Calculated properties

OH⁻-mediated Ti–O bond scission in the TiO2 model cluster TiF3-OTi(OH)3 in water, hydrolysis reaction, 3 additional explicit waters, etchant concentration 1 mol/L
functional: B3LYP-D4/C-PCM
remark: this method missed its lab check; rough, as its top isn't a saddle; the metal has fewer neighbors than in many solids, so may react far more easily than its film; the metal may hold too few waters; ωB97M-V's barriers on metals are below measured ones; forms with a further bridge, which can be much lower, were left out
Gibbs free energy increase at 25 °C between the two points that define the ωB97M-V barrier: 35.2 kJ/mol

indium gallium oxide (amorphous, 3 In per 1 Ga), O atom (bonded to 4 In; 3.17 Å from the defect) at interstitial H (charge -1; as a hydroxyl; nearest metals In at 2.3 Å, In at 2.4 Å, In at 2.7 Å, In at 2.9 Å and In at 2.9 Å)
functional: r2SCAN
remark: not checked against measurements; a learned potential made the glass; metals trap two of the electrons, and in HSE06 such forms are almost never as stable as charge +1; without the cell's charged background, about 0.2 eV higher per unit of positive charge; with the core hole its sign may differ
ΔE_B(O 1s, initial state) with respect to the pristine-film O average: 0.34 eV
O 1s binding energy shift in the initial-state approximation, relative to the same atom without the defect: -0.13 eV

diamond-cubic Ge [Fd-3m], Li interstitial complexed with Si at a substitutional site (Li_{i}–Si_{Ge}), at the measured lattice, charge +1, atom: Si with 4 Ge at 2.41 to 2.45 Å and 1 Li at 2.86 Å, part of the defect
functional: r2SCAN ΔSCF
remark: such values missed their lab check; one k-point can split like atoms by about 0.3 eV; the frozen core may make Si's shifts 10 to 20% too large
Si 2p XPS chemical shift vs. Si on the Ge site (q = 0): 0.29 eV
initial-state component of the Si 2p XPS chemical shift, referenced to silicon substituting for germanium in the 0 charge state: 0.31 eV
final-state screening term in ΔE_B(Si 2p) relative to Si_Ge(q = 0): -0.02 eV

zircon-type HfSiO4, antisite Si on the Hf sublattice complexed with La on the Hf site (Si_{Hf}–La_{Hf}), charge -2, C1 symmetry, atom: the defect's Si, with 3 O as neighbours
functional: HSE06 at r2SCAN's lattice
ω_E (stiffest axis, all other atoms clamped): 499 cm-1

Si3H8 adsorbed on Si-terminated NbSi2(10-12) precovered with 16.3 F per nm², 1.53 nm² surface supercell
functional: rev-vdW-DF2
remark: the surface itself rearranges; the layer rearranges into a lower form than its reference; it may split as it lands; the layer has a lower arrangement that the search missed; may include a further rebuilding of the surface
Bader net charge Q_ads: 0.15 e
change in surface work function after adsorption: -0.97 eV
highest harmonic vibrational frequency of the adsorbate: 2212 cm-1

product complex of the gas-phase protolysis Rh(MeCp)(chd) + HBr → Rh(chd)Br + MeCpH, singlet; MeCpH: 1-methylcyclopentadiene, chd: 1,3-cyclohexadiene
functional: ωB97X-D3(BJ)
H-C bond distance (bond that forms during the reaction): 1.10 Å
H-C MBO (bond formed on reaction): 0.94

MgAl2O4 spinel [Fd-3m], Pb on Al's site
functional: HSE06
remark: a further charge may be stable; this method missed its lab check
maximum stable charge state, q_max: 1 e

C [Fd-3m], O at a substitutional site complexed with Ge at a substitutional site (O_{C}–Ge_{C}), charge +1, spin 1/2, about Cs symmetry, nucleus: C with 4 C at 1.48 to 1.55 Å, 1.48 Å from the atom with the most spin, mean of 2 alike
functional: HSE06
smallest-magnitude principal component of the carbon-13 HFC tensor: -24.0 MHz
intermediate-magnitude principal value of the ¹³C hyperfine tensor: -27.5 MHz
principal ¹³C hyperfine coupling constant of largest magnitude: -29.2 MHz
core spin-polarisation contribution to the ¹³C Fermi contact term: 2.59 MHz

β-Si3N4(0001) surface with 6.0 OH groups and 6.0 NH groups per nm², etch step (*N)2(*NH)SiF + HF(g) → (*N)(*NH)SiF2 + *NH (HF breaking the Si-N back bond (to *N), with a neighbouring group of the surface as the proton's relay), 1.50 nm² supercell
functional: transition-state theory on HSE06-D3(BJ)//r2SCAN+rVV10 with a ωB97M-V cluster correction
remark: r2SCAN+rVV10 missed its lab check on barriers; a higher saddle may lie on the way; a lower path may exist; the surface is metastable, as it has a lower form
log10 of the forward rate per vacant site (s⁻¹) from the gas at a reactant partial pressure of 1 Torr and 25 °C: -27.5
log10 of the forward rate per vacant site (s⁻¹) from the gas at a reactant partial pressure of 1 Torr and 250 °C: -14.5
log10 of the forward rate per vacant site (s⁻¹) from the gas at a reactant partial pressure of 1 Torr and 600 °C: -7.6
log10 of the rate constant in s⁻¹ for reaction from the adsorbed state at 25 °C: -25.9
log10 of the rate constant in s⁻¹ for reaction from the adsorbed state at 250 °C: -9.3
log10 of the rate constant in s⁻¹ for reaction from the adsorbed state at 600 °C: -0.6

amorphous oxide with a metal composition of In:Ga:Zn = 1:3:2, Zn atom (bonded to 4 O; 3.91 Å from the defect) at interstitial H (charge -1; as H on metal; nearest metals In at 1.8 Å, In at 2.3 Å, Ga at 2.4 Å, Ga at 2.7 Å and Ga at 3.1 Å)
functional: r2SCAN
remark: not checked against measurements; a learned potential made the glass; usually not the lowest form at this charge; includes a lasting rearrangement of the glass; without the cell's charged background, about 0.2 eV higher per unit of positive charge; with the core hole its sign may differ
ΔE_B(Zn 1s, initial state) with respect to the pristine-film Zn average: 0.08 eV
Zn 1s binding energy shift in the initial-state approximation, relative to the same atom without the defect: 0.08 eV

one H atom on free-standing graphene with a 21.8° tilt boundary of pentagons and heptagons
functional: RPBE-D3(0) on r2SCAN+rVV10 geometries
remark: r2SCAN+rVV10 missed the one such barrier measured; bonds of the sheet break open; partly strain, at r2SCAN+rVV10's lattice constant
transition-state energy for permeation relative to the free atom: 1.16 eV
energy at the through-sheet transition state with respect to half a H2 molecule: 3.44 eV
energy at the transition state for passing through, with respect to adsorption on the pristine sheet: 1.99 eV

gallium zinc oxide (amorphous, 1 Ga per 5 Zn), Zn atom (neighbours O at 1.91, 1.93, 2.00 and 2.02 Å; nearest metal Zn at 2.78 Å), defect-free quenched configuration #5
functional: LAK ΔSCF on r2SCAN geometries
remark: not checked against measurements; a learned potential made the glass
ΔE_B(Zn 2p) with respect to the pristine-film Zn average: -0.22 eV

α-quartz SiO2(0001) with 9.7 geminal silanols per nm², S atom (bonded to O of the surface; accepting an H bond from O) of adsorbed atomic S, coverage 0.70 per nm²
functional: HSE06 ΔSCF on r2SCAN+rVV10 geometries
remark: its lab check passed, but had no case like this; at best metastable, as a reacted form is lower
S 2p3/2 BE (vs. E_vac of the adsorbate-free surface, one-point calibration to experiment): 168.14 eV

gaseous Fe(PF3)3, name: tris(trifluorophosphine)iron
functional: G0W0@ωB97X-D3(BJ)//ωB97X-D3(BJ)
remark: not checked against measurements
E_B of occupied level 1 (numbered from the HOMO, degenerate levels grouped): 8.2 eV
E_B of occupied level 2 (numbered from the HOMO, degenerate levels grouped): 8.7 eV
E_B of occupied level 3 (numbered from the HOMO, degenerate levels grouped): 9.5 eV
E_B of occupied level 4 (numbered from the HOMO, degenerate levels grouped): 12.6 eV
E_B of occupied level 5 (numbered from the HOMO, degenerate levels grouped): 12.9 eV
E_B of occupied level 6 (numbered from the HOMO, degenerate levels grouped): 14.4 eV

a free-standing (001) film of 6 cation layers cut from polar orthorhombic (Pca21) HfO2, polar axis c, 1×2 cell, with 2 × (OH⁻ added on the positive face and H⁺ added on the negative face), doped with 2 Sm for Hf and 1 O vacancy per 52 Å² cell, dopants in the outermost cation layer at the polarization's negative face
functional: PBEsol on r2SCAN+rVV10 geometries
remark: the same calculation in r2SCAN+rVV10 missed its lab check; the doped film is only metastable with the dopants in the middle; includes a rearrangement of a face with the dopants in the middle
segregation energy from the film center, negative if favorable: -0.423 eV per Sm

bare Au(111), ordered monolayer of the carboxylic acid C3H6O2 (R-COOH → RCOO* + ½ H2, R = ethyl), 5.49 molecules per nm², 2 per cell
functional: BEEF-vdW on rev-vdW-DF2 geometries
remark: not checked against measurements; without the herringbone reconstruction
grafting energy per molecule from the vapour onto the ungrafted surface (favourable when negative): 0.48 eV
φ (uncoated substrate): 5.37 eV

amorphous Al2O3/amorphous SiO2 heterostructure, Si atom (bonded to 3 O at 1.60 to 1.62 Å and 1 Si at 2.37 Å; 1.3 Å from the defect's centre; 4.1 Å into the amorphous SiO2 from the interface) at an O vacancy (charge 0; 3.1 Å into the amorphous SiO2 from the interface) in a stack
functional: PBEsol ΔSCF on HSE06 geometries
remark: atoms' shifts narrowly missed their lab check; one small model of the interface; the frozen core made Si's shifts 12% too large in test molecules
E_B(Si 2p, with defect) − E_B(Si 2p, same atom without defect): -0.53 eV
initial-state part of the defect-induced Si 2p BE shift (same atom, with vs. without the defect): -0.09 eV
screening part of the defect-induced Si 2p core-level shift (same atom, with vs. without the defect): -0.44 eV

a-CaMgSi2O6, reaction Ca-O + NH3 → Ca-NH2 + H-O of one molecule with one Ca-O bond, single 2.31 Å Ca–O bond, a low-TS, low-product choice, attacked Ca linked to 6 O, leaving O linked to 1 Si and 2 Ca at angles of 108° and 132° to the bond
functional: rev-vdW-DF2 on r2SCAN+rVV10 geometries
remark: not checked against measurements; a learned potential made the glass; other bonds change too; the search is unsure in glasses with a metal
pre-reactive complex energy relative to the separated reactants (free molecule and empty glass): -0.27 eV

fluorinated hexagonal (wurtzite) ZnO(10-10) with a surface F density of 11.9 nm⁻², C atom (in C5HF6O2; bonded to O and 2 C; one of 2 alike) of reacted hexafluoroacetylacetone (enol) (split into C5HF6O2 (on Zn) and H (on O)), adsorbate coverage of 0.75 per nm²
functional: r2SCAN+rVV10
remark: the surface is metastable, as it has a lower form; other products may be lower
C–O bond length: 1.26 Å
min. C-C bond distance: 1.40 Å
upper end of the C–C bond-length range: 1.54 Å
height above the topmost non-hydrogen atom of the adsorbate-free surface: 0.8 Å

wurtzite AlN [P63mc], S on the N site complexed with C on the N site (S_{N}–C_{N}), +1 charge state, S = 1/2, symmetry close to Cs
functional: HSE06
spin population summed over all Al atoms: 0.14 electrons
spin population summed over all C atoms: 0.64 electrons
spin population summed over all N atoms: 0.15 electrons
spin population summed over all S atoms: 0.07 electrons

fivefold-coordinated site on the α-AlF3 (01-12) surface, ligand transfer F* + SiCl4 → Cl* + SiFCl3, which hands Cl to a top Al atom (originally bonded to 5 F; already with 1 Cl in place of as many F), surface unit cell of 1.92 nm²
functional: RPBE//r2SCAN+rVV10
remark: not checked against measurements; other bonds change too; the ligand ends on another atom
ΔE_r from the lowest-energy bound state found to the separated products: -0.03 eV

isolated Pd adatom at the B-type step (triangular microfacet) on Cu(111)
functional: transition-state theory on PBEsol with r2SCAN+rVV10's prefactor
remark: the same calculation in r2SCAN+rVV10 missed its lab check on barriers; the prefactor is assumed, and may be tenfold off
Γ_ex per path for step descent at 25 °C: 3.4e+10 s⁻¹
Γ_ex per path for step descent at 100 °C: 7.5e+10 s⁻¹

monoclinic HfO2 [P21/c], Zr on the Hf site complexed with Sr on the Hf site (Zr_{Hf}–Sr_{Hf}), charge -1, spin 1/2, about C1 symmetry, nucleus: Zr with 7 O at 1.94 to 2.29 Å, part of the defect, 3.84 Å from the atom with the most spin
functional: DD-PBE0 on HSE06 geometries
remark: the isotropic part lacks core polarization
⁹¹Zr anisotropic hyperfine coupling constant b (A∥ = a + 2b): -0.09 MHz

Na on Pd's site in amorphous Pd80Si20, mean over sites
functional: RPBE on r2SCAN geometries
remark: not checked against measurements; a learned potential made the glass
ΔE_sub, reference: bulk Na, bulk Pd: 0.65 eV